Simulation summary

Calculations on Ra3Cd2O3S2 (R3m) with r2SCAN+rVV10 yield a magnetization M of 0.00 μB/atom. Calculations on Cu2MgSiTe4 (I-42m) with HSEsol yield a magnetization M of 0.00 μB/atom.